* non-crystalline InGaZnO4, O atom (bonded to 1 In, 1 Ga and 2 Zn at 1.92 to 2.18 Å), quenched sample no. 4, free of defects: r2SCAN with semicore states (remark: such values missed their lab check; a learned potential made the glass; the sign means little, as η is near 1) oxygen-17 quadrupolar coupling C_Q 1.52 MHz
* BH3 on the 0.25 ML fcc-O (2×2) precovered Ir(111) surface, undissociated, 0.98 molecules/nm²: r2SCAN+rVV10 (remark: not checked against measurements; at best metastable, as a reacted form is lower in r2SCAN+rVV10) E_ads (vs. ½ B2H6) -0.82 eV
* a-HfO2 slab with 6.7 surface OH per nm², reaction O-H* + TiCl4 → O-TiCl3* + HCl, 1.19 nm² supercell, gas pressure 10 Pa: transition-state theory on HSE06-D3(BJ)//r2SCAN+rVV10 (remark: r2SCAN+rVV10 missed its lab check on sticking probabilities; one patch of a glass that a learned potential made) log10 of the backward rate constant (s⁻¹) at 250 °C 7.9, base-10 logarithm of the reactive sticking coefficient, 250 °C 0.0
* H-terminated Si(001)-(2×1) except at the reaction site, reaction AsH3(g) → AsH2* + H* (dissociative adsorption; AsH2 goes to the Si atom and H to the Ge atom) at the two atoms of one dimer (bare Si and bare Ge), 2.36 nm² surface cell: ωB97M-V//r2SCAN+rVV10 (remark: r2SCAN+rVV10 missed its lab check on barriers) energy barrier measured from the adsorbed state 0.83 eV, saddle-point energy relative to the separated reactants -0.11 eV, activation energy of the reverse reaction 2.25 eV
* amorphous GaZnO_x (Ga/Zn = 1/5), O atom (neighbours Ga at 1.83 Å (which has 3 O), Zn at 1.99 Å (4 O), Zn at 2.17 Å (5 O), Zn at 2.29 Å (5 O); 2.86 Å from the defect) at an O vacancy (charge +1; the missing O was bonded to 1 Ga and 3 Zn; nearest metals Ga at 1.5 Å, Zn at 1.9 Å, Zn at 2.2 Å, Zn at 2.3 Å and Zn at 3.4 Å): HSE06 on r2SCAN geometries (remark: not checked against measurements; a learned potential made the glass; this form is never the stable one in HSE06) ¹⁷O isotropic hyperfine coupling constant -34.5 MHz, smallest-magnitude principal value of the ¹⁷O hyperfine tensor -20.5 MHz, intermediate-magnitude principal value of the ¹⁷O hyperfine tensor -21.0 MHz, largest-magnitude ¹⁷O A-tensor principal component -62.1 MHz
* free pair of neutral beryllium and chlorine atoms, lowest state found, E_int/V_nn, with V_nn the nuclear repulsion energy: scalar-relativistic r2SCAN (remark: not checked against measurements) screening function of the repulsive pair potential at 0.7 Å 0.0601, screening function of the repulsive pair potential at 0.8 Å 0.0458, screening function of the repulsive pair potential at 0.9 Å 0.0334, screening function of the repulsive pair potential at 1 Å 0.0224, screening function of the repulsive pair potential at 1.1 Å 0.0135, screening function of the repulsive pair potential at 1.2 Å 0.00662
* amorphous InZnO_x (In/Zn = 1/2), O atom (bonded to 1 In and 3 Zn; 3.34 Å from the defect) at an O vacancy holding two H (charge +2; as one H on metal and a hydroxyl; the missing O was bonded to 2 In and 2 Zn; nearest metals Zn at 2.0 Å, In at 2.1 Å, In at 2.6 Å, Zn at 3.0 Å and Zn at 3.0 Å): r²SCAN (remark: not checked against measurements; a learned potential made the glass; without the cell's charged background, about 0.2 eV higher per unit of positive charge; with the core hole its sign may differ) O 1s BE shift (initial state only) vs. mean O BE of the defect-free film 0.33 eV, initial-state chemical shift of the O 1s XPS binding energy from the same atom's defect-free value 0.06 eV
* cluster of 6 Ru atoms on pristine, unpassivated wurtzite ZnO(10-10), putative global minimum, unreacted with the surface: PBEsol (remark: the same calculation in r2SCAN+rVV10 missed its lab check; rests on an intact structure that is metastable against reacting with the surface) energy gain per atom on clustering of isolated adatoms (positive if clustering is favorable) 2.94 eV, detachment energy of one atom to an isolated adatom 4.28 eV, E_4 + E_2 − E_N (adsorbed clusters, N the total number of atoms) 4.90 eV
* an isolated pair of neutral Y and Nb atoms, lowest electronic state found, relative to the separate atoms: scalar-relativistic MP2 (remark: not checked against measurements) pair potential V(r) at r = 1.5 Å 17.07 eV, pair potential V(r) at r = 2 Å -1.769 eV
* bare Cu(111), H2 adsorbed on a full inhibitor layer of butylphosphonic acid (bound by BuPO3H2 → PC4H10O3* + ½ H2; 5.4 per nm²), 1.48 nm² cell: r2SCAN+rVV10 (remark: includes a rearrangement of the surface) change in surface dipole moment per simulation cell upon adsorption (positive when its positive end faces outward) 0.00 e Å, work-function shift on adsorption 0.00 eV, zero-point energy (ZPE) contribution to the adsorption energy 0.03 eV, ΔS_ads^harm at 250 °C, 1 bar -43 J/(mol K)
* second transition state in the aqueous cleavage of the Si-N bond of Si(NHSiH3)(OH)2-NHSiH3 (a cluster model of silicon nitride) by water, 3 further explicit waters, in pure water, associative path; at this point: H transfer: ωB97M-V/SMD//B3LYP-D4 Wiberg index of the scissile Si–N bond to the leaving group 0.61, intrinsic atomic orbital (IAO) charge on the Si center 1.78 e, partial charge on the leaving nitrogen from intrinsic atomic orbital analysis -1.11 e
* hydroxylated (0001) surface of α-Al2O3 with a bridging OH density of 15.3 nm⁻², O atom (in C6H15O3Si; bonded to C and Si; accepting an H bond from O; one of 3 alike) of the adsorbed product of the step O-H* + Si(OEt)4 → O-Si(OEt)3* + EtOH, adsorbed at a surface density of 0.73 × 10¹⁴ per cm²: r2SCAN+rVV10 (remark: the product may have lower forms) d(O–C) 1.44 angstrom, d(O–Si) 1.65 angstrom, accepted H-bond length (H···acceptor, O donor) 1.78 angstrom, Δz above the uppermost heavy atom of the adsorbate-free surface 2.4 angstrom
* amorphous InGaO_x (In/Ga = 3/1), In atom (bonded to 6 O; 3.24 Å from the defect) at interstitial H (charge +1; as a hydroxyl; nearest metals In at 2.5 Å, In at 2.7 Å, In at 2.7 Å, Ga at 2.8 Å and Ga at 2.9 Å): r²SCAN (remark: such values missed their lab check, which had only other elements; a learned potential made the glass; includes a lasting rearrangement of the glass) indium-115 quadrupolar coupling C_Q 204 MHz, η_Q 0.39
* a-SiO2 slab with 4.1 surface OH per nm², (cyclopentadienyl)tris(dimethylamido)hafnium adsorbed on a full inhibitor layer of 2,2,6,6-tetramethyl-3,5-heptanedione (enol) (bound by Hthd + OH* → C11H19O2* + H2O; 1.4 per nm²), 1.45 nm² supercell: transition-state theory on rev-vdW-DF2//r2SCAN+rVV10 (remark: not checked against measurements; one patch of a glass that a learned potential made; the reference layer relaxed to a lower form; the slab has a lower form; with estimated vibrations) E_a(molecular desorption, 250 °C) in the Arrhenius rate law 0.68 eV, lg(k_des/s⁻¹), molecular desorption, T = 150 °C 11.0, lg(k_des/s⁻¹), molecular desorption, T = 250 °C 12.5
* the gas-phase dissociation MoO2ClI → MoO2Cl + I: B2GP-PLYP-D3(BJ)//ωB97X-D3(BJ) (remark: not checked against measurements) bond dissociation energy (BDE) at 0 K 3.15 eV
* MnP-type NiSi(010) surface with an annealed, randomly deposited Cl coverage of 4.4 nm⁻², ensemble average over 2 supercells, each 114 Å² in surface area: r²SCAN (remark: not checked against measurements) k∥-conserving fraction of electron reflection 0.53, interband reflection fraction for electrons 0.47
* breakdown of CH2C(O)CHCC(CC)CC already adsorbed on ruthenium (10-11) into CH2C(O)CHCC(C)CC* and adsorbed C: optB88-vdW//rev-vdW-DF2 (remark: not checked against measurements) reaction energy relative to isolated adsorbed species, without coadsorbate interactions -0.64 eV
* substitutional Sn on the Se site in freestanding InSe monolayer: HSE06 (remark: not checked against measurements) formation energy when neutral (from α-Sn and solid Se) 2.76 eV
* gas-phase reaction AlCl3(SMe2) → AlCl3 + Me2S: a collision-limit estimate on r2SCAN-D4//PBE0-D3(BJ) (remark: not checked against measurements) upper bound on log10(k∞/s⁻¹) at 200 °C 4.1, upper bound on log10(k∞/s⁻¹) at 300 °C 6.6, upper bound on log10(k∞/s⁻¹) at 400 °C 8.2
* gas-phase reaction AlEt3(OMe2) → AlEt3 + Me2O: a collision-limit estimate on r2SCAN-D4//PBE0-D3(BJ) (remark: not checked against measurements) upper bound on log10(k∞/s⁻¹) at 200 °C 8.9, upper bound on log10(k∞/s⁻¹) at 300 °C 10.5, upper bound on log10(k∞/s⁻¹) at 400 °C 11.6
* the Σ61 (650)[001] symmetric tilt grain boundary in fcc Rh: r2SCAN + Landauer transport (remark: this method missed its lab check; a lower structure may exist; may depend on the cell's size; may not be converged) specific resistance (resistance × area) 0.178 fΩ m², mean probability of electron backscattering at the interface 29.3 %, Landauer conductance per unit cross-sectional area 1.646 ×10¹⁵ S/m²
* gas-phase reaction MoOF4 → MoOF3 + F: ωB97M(2)//PBE0-D3(BJ) 298 K enthalpy of reaction 431.3 kJ mol⁻¹
* free pair of neutral barium and tungsten atoms, lowest electronic state found, classical scattering, repulsive part of the potential, vs. center-of-mass energy: scalar-relativistic MP2 (remark: not checked against measurements; less sure, as one determinant describes the pair poorly) momentum transfer cross-section σ_mt at a collision energy of 100 eV 5.75 Å², momentum transfer cross-section σ_mt at a collision energy of 300 eV 3.78 Å²
* a-Si:H with 10 at.% H (H12Si108 model), reaction Si-Si + H2 → Si-H + H-Si of one molecule with one Si-Si bond, representative site, bond length 2.33 Å, first shell of attacked Si: 4 Si, first shell of leaving Si: 4 Si at 89°, 111°, 134° to the bond: PBE0-D3(BJ) on r2SCAN+rVV10 geometries (remark: a learned potential made the glass) theoretical electronic gap of the cell at k = 0 before the gas molecule enters 2.33 eV, theoretical Γ-point band gap of the supercell in the pre-reaction complex 2.33 eV, theoretical band gap E_g at Γ for the transition structure 2.17 eV, theoretical supercell band gap at Γ in the product state 2.37 eV
* Al3Sc (Pm-3m), O migration by the interstitial mechanism, at the highest saddle for diffusion in three dimensions, O next to 3 Al and 2 Sc: r²SCAN lower O vibrational frequency ħω normal to the jump path in a rigid host lattice 53 meV, higher vibrational energy ħω of O perpendicular to the migration path (host atoms fixed) 55 meV
* aqueous cleavage of the Si-N bond of Si(NHSiH3)3-NH2 (a cluster model of silicon nitride) by HO2⁻ (keeping its O-O bond), associative attack at 1 molar etchant, with 3 more water molecules included explicitly: r2SCAN-D4/SMD//B3LYP-D4 (remark: this method missed its lab check) ΔG(INT3, adduct) vs. separated reactants at 25 °C 20.9 kJ mol⁻¹, G(TS4) − G(separated reactants) for Si-N cleavage at 25 °C 28.5 kJ mol⁻¹, Gibbs free energy of the product complex relative to the separated reactants at 25 °C -29.9 kJ mol⁻¹
* HF-induced splitting of Y(OH)2(H2O)-OY(OH)2(H2O) (Y2O3 model cluster) at its Y–O bond with H3O⁺ as co-reactant under aqueous conditions, 3 extra explicit H2O, [etchant] = 1 M (pre-associated), not the lowest path found, metal first coordinates the incoming group: ωB97M-V/SMD//B3LYP-D4 (remark: this method missed its lab check; the metal has fewer neighbors than in many solids, so may react far more easily than its film; the metal may hold too few waters; ωB97M-V's barriers on metals are below measured ones; forms with a further bridge, which can be much lower, were left out) Δ‡G at 25 °C (greatest increase from the reactants or any preceding local minimum) 42.1 kJ mol⁻¹
* dissociative ionization of gaseous WOCl4(OH2) by electron impact to give WOCl4 + H2O⁺ + 2 e⁻: r2SCAN-D4//ωB97X-D3(BJ) (remark: not checked against measurements) minimum energy thermochemically required for the reaction at 0 K 12.96 eV
* nucleophilic cleavage of the Ge–H bond in Ge(GeH3)2F–H (a cluster model for Ge) by the F⁻ anion in aqueous media, associative attack at 1 molar etchant, with 3 more water molecules included explicitly: PBE0-D3(BJ)/SMD//B3LYP-D4 (remark: this method missed its lab check; a structure keeps a stray imaginary mode) Gibbs free energy of the product complex relative to the separated reactants at 25 °C 22.0 kJ mol⁻¹
* clean TiN (100) facet, tricarbonyl(2,3-dimethylbutadiene)ruthenium adsorbed on a full inhibitor layer of bis(dimethylamino)dimethylsilane (bound by SiMe2(NMe2)2 → SiC4H12N* + C2H6N*; 1.1 per nm²), 1.78 nm² supercell: transition-state theory on optB88-vdW//r2SCAN+rVV10 (remark: not checked against measurements; with estimated vibrations) E_a(molecular desorption, 250 °C) in the Arrhenius rate law 0.93 eV, lg(k_des/s⁻¹), molecular desorption, T = 150 °C 9.3, lg(k_des/s⁻¹), molecular desorption, T = 250 °C 11.5, lg(k_des/s⁻¹), molecular desorption, T = 350 °C 12.9
* gas-phase dissociation Sn(nBu)Cl2⁻ → SnCl2 + nBu⁻: ωB97M-V//ωB97X-D3(BJ) (remark: not checked against measurements) energy of dissociation at 0 K 4.04 eV
* Al substituting for Rh at the asymmetric 52.2° grain boundary (3 -4 0)/(2 -11 10) (Σ75) in CsCl-type RhAl, lowest arrangement found, 3.01 antisite atoms per nm²: LAK + Landauer transport (remark: the same calculation in r2SCAN missed its lab check on pure metals' clean boundaries) specific resistance (resistance × area) 5.25 fΩ m², 1 − T̄ for electrons incident from the (3 -4 0) grain (T̄ = mean transmission probability) 68.2 %, 1 − T̄ for electrons incident from the (2 -11 10) grain (T̄ = mean transmission probability) 67.9 %, Landauer conductance per unit cross-sectional area 0.1295 ×10¹⁵ S/m²